Crystal & Space group & Case & Method & Remark & Result \\
\hline
Sc4PdNi2Zn & R-3m & (10-10) surface, 6.5 Å film & DFT-PBEsol & - & theoretical VBM–CBM gap 0.00 eV \\
Ga7AlN5As3 & P3m1 & Sn substituting for Ga (next to 1 N), 1 in 14 & DFT (r2SCAN) & - & DOS near E$_F$ (about ±0.4 eV) 0.069 states/eV per atom \\
hexagonal AuInZr & P6$_3$mc & - & DFT (r2SCAN) & - & length of lattice vector a 4.592 angstrom; c-axis length 6.924 angstrom; density 10.59 g/cm^3; mean NN distance 2.785 angstrom; shortest interatomic contact 2.733 angstrom \\
alpha-cristobalite GeO$_2$ & - & neutral vacant Ge site (VGe), germanium-rich, 24 atoms/cell & PET-OMat-S (machine-learned potential) & - & E$_f$ 11.40 eV \\
antifluorite CMg$_2$ & - & substitutional Se impurity at the C site (SeC), sublattice concentration 1/16 & BLYP & doubtful: it includes the strain energy of another functional's geometry & substitution energy E$_{sub}$ 0.69 eV \\
stannite Cu$_2$HgSiTe$_4$ & I-42m & substitutional Sn impurity at the Te site (SnTe), sublattice concentration 1/16 & DFT (r2SCAN) & - & length of lattice vector a 6.133 angstrom; c-axis length 11.93 angstrom; average of the 4 shortest interatomic distances from the doping site 2.632 angstrom; relative change in mean atomic volume 0.105 % \\
trigonal MoNb$_3$V$_8$ & P3m1 & substitutional Ta impurity at the Nb site (Ta$_{\mathrm{Nb}}$) (next to 4 Nb and 12 V), sublattice concentration 1/9 & TM & - & DOS near E$_F$ (about ±0.4 eV) 0.881 states/eV per atom \\
CdZn4O5 & I-4 & P substituting for O (next to 1 Cd and 3 Zn), 1 in 15 & hybrid DFT (HSE06) & - & theoretical largest energy gap near the Fermi level 1.019 eV; theoretical HOMO-LUMO gap 1.019 eV; M$_{tot}$ per cell 1 μ_B; maximum local spin moment 0.366 μ_B \\
orthorhombic YZn$_6$Zr$_5$(001) surface & Immm & d$_{slab}$ = 7.1 Å & DFT (r2SCAN) & - & DOS near E$_F$ (about ±0.2 eV) 1.094 states/eV per atom \\
cubic H$_6$IrMgNa & F-43m & substitutional Ca impurity at the Mg site (CaMg), sublattice concentration 1/4 & hybrid DFT (HSE06) & - & theoretical largest energy gap near the Fermi level 4.650 eV; theoretical HOMO-LUMO gap 4.650 eV \\
tetragonal Mo$_5$TaW$_2$ & I4/mmm & - & hybrid DFT (HSE06) & - & V/N 15.8 Å3/atom \\
tetragonal HfScZn$_2$ & P4/mmm & - & SevenNet-l3i5 (machine-learned potential) & - & softest optical mode frequency at q = 0 (negative if unstable) 106.2 1/cm \\